DFT results

Calculations on TiNbMn₃Fe [P6₃mc, #186] with r²SCAN yield a shear modulus of elasticity of 94 GPa and an E of 227 GPa. With r²SCAN, we obtain for Cr₂AuC MAX phase a largest local moment of 2.10 μB, a net magnetization of 0.00 T, a magnitude of the spin polarisation of the Fermi-level density of states of 0.00 % and a FM stabilisation energy against the most favourable competing order of -211.3 meV per magnetic atom. With r²SCAN, we obtain for HfTaN₃ [P6/mmm, #191] a cell volume per atom of 15 Å^3/atom. With r²SCAN, we obtain for Ba₂CuInS₄ [Pna2₁, #33] a total magnetic moment per atom of 0.0 μ_B/atom. Calculations on LaCrS₃ [Pnma, #62] with HSE06 yield a computed lowest direct bandgap of 1.06 eV. Calculations on Be2AlNbN4 [I-42m] with HSE06 yield a computed lowest direct bandgap of 4.65 eV. Calculations on ZnMnO₂ [I-42m, #121] with r2SCAN+U yield a computed energy band gap of 0.8 eV. With r2SCAN+U, we obtain for CaAgCoF₆ [P2₁2₁2₁, #19] a mass per unit volume of 4.37 g/cm^3 and a signed distance to the hull of all other phases (positive above) of 32 meV/atom.